Simulation summary

Within LDA against the same structure, α-quartz GeO2 (P3121) (compare: structure) is found to have a ΔE (LDA) relative to the lower-lying structure reported for this attempt of 143 meV per atom.